Computed values

Calculations on Pt4In3Ge in I4/mmm, tetragonal with rev-vdW-DF2 (remark: doubtful: it includes the strain energy of another functional's geometry) yield a formation energy per atom of -0.23 eV per atom.

Calculations on Po2As2Se in R-3m, rhombohedral with r2SCAN+D3(BJ) yield a formation energy per atom of 0.01 eV per atom.